Compound  Symmetry  Functional  Remark  E$_{f}$ [eV atom⁻¹]
InRhBr$_{6}$  C2, no. 5  optB86b-vdW  doubtful: it includes the strain energy of another functional's geometry  -0.92
CuAgB2C8N8  F-43m  WC  doubtful: it includes the strain energy of another functional's geometry  0.32